First-principles data

MgB2O4 [I4/m]
functional: r2SCAN+D3(BJ)
average electron effective mass: 0.62 mₑ

C3H2F6O4S2 [P21]
functional: PBEsol+D3(BJ)
remark: doubtful
average electron effective mass: 5.49 mₑ

ordered Bi2S0.5Te2.5 [Cm], under +0.75% shear between [010] and [001]
functional: r2SCAN+D3(BJ)
average electron effective mass: 0.17 mₑ

Al4GeSb2Se [I-42m], using the Ga4GeSb2Se cell parameters
functional: PBEsol
average electron effective mass: 0.12 mₑ

CH3N3O2S [P-1], +3% uniaxial strain along [001]
functional: HSE06+D3
average electron effective mass: 6.13 mₑ

C10H5ClF2As2OS [P-1]
functional: rVV10
remark: doubtful
average electron effective mass: 6.23 mₑ

GeSe2 [Fdd2], under +5.4% shear between [100] and [010]
functional: PBEsol
average electron effective mass: 1.05 mₑ

C4H9NO2Se [P-1]
functional: r2SCAN+D3(BJ)
remark: doubtful
average electron effective mass: 2.10 mₑ

CdSiN2 [I-42d], -2.4% (001) biaxial strain
functional: r2SCAN
average electron effective mass: 0.33 mₑ

LaInMgTeSe2 [Pm]
functional: r2SCAN
average electron effective mass: 1.01 mₑ

RbLaSe2 [R-3m], on the lattice of RbLaS2
functional: sX-LDA
average electron effective mass: 0.45 mₑ

C20H14N2 [P-1], under an applied pressure of 1 GPa
functional: r2SCAN+D3(BJ)
average electron effective mass: 2.52 mₑ

Cs4CdAs2 [R-3m]
functional: HISS
average electron effective mass: 0.29 mₑ

K2PdHg2Cl8 [C2/m], +1.5% (100) biaxial strain
functional: LDA
remark: doubtful: it relaxed to a cell whose proportions differ from the given one's by over 8%
average electron effective mass: 1.87 mₑ

ordered HfS0.5Se1.5 [Pm]
functional: LDA
average electron effective mass: 0.45 mₑ

MgWN2 [P63/mmc], +2% biaxial strain in the (0001) plane
functional: HSE06
remark: doubtful: two programs disagree under PBEsol
average electron effective mass: 0.39 mₑ

InAl4N2P3 [R3m]
functional: r2SCAN
remark: doubtful: the gap is so narrow that the bands may be inverted
average electron effective mass: 0.15 mₑ

CF5NS2 [P-1]
functional: rev-vdW-DF2
average electron effective mass: 2.79 mₑ

ordered GeS0.25Se0.5Te0.25 [Pm]
functional: LDA
average electron effective mass: 0.26 mₑ

TlKS [Pnma]
functional: PBEsol
average electron effective mass: 0.57 mₑ

Al6Te2Se3S [P3m1], +1% (0001) biaxial strain
functional: HSE06+D3
average electron effective mass: 0.44 mₑ

KAg2AsCl6 [R-3]
functional: WC
average electron effective mass: 1.05 mₑ

W3MoO12 [I4mm], at 12 GPa
functional: MS2
remark: doubtful
average electron effective mass: 0.24 mₑ

Th3P4-type Hf3N4, -1.2% [111] uniaxial strain
functional: HSE06
average electron effective mass: 0.37 mₑ

CO2 [Pa-3], at 1.5 GPa
functional: LAK
average electron effective mass: 0.67 mₑ

C4H4N6S2 [C2/c], under an applied pressure of 4 GPa
functional: rVV10
remark: doubtful: two programs disagree under rVV10
average electron effective mass: 3.28 mₑ

6H-ZnS
functional: PBEsol
average electron effective mass: 0.17 mₑ
expt.: ZnS (phase not stated): electron mass 0.27 m_e (300 K, zincblende and wurtzite not distinguished)

ZrTeSe4 [C2/m]
functional: r2SCAN+rVV10
average electron effective mass: 0.15 mₑ

C28Cl14O6 [P21/c]
functional: rVV10
remark: doubtful
average electron effective mass: 5.76 mₑ

C5H10CdN4O4S2 [P212121]
functional: PBEsol+D3(BJ)
average electron effective mass: 3.06 mₑ

Pb4GaVO8 [Cmmm], under an applied pressure of 2 GPa
functional: r2SCAN
remark: doubtful
average electron effective mass: 1.48 mₑ

Be2Hg3SSe4 [R3m]
functional: r2SCAN
remark: doubtful: the gap is so narrow that the bands may be inverted
average electron effective mass: 0.04 mₑ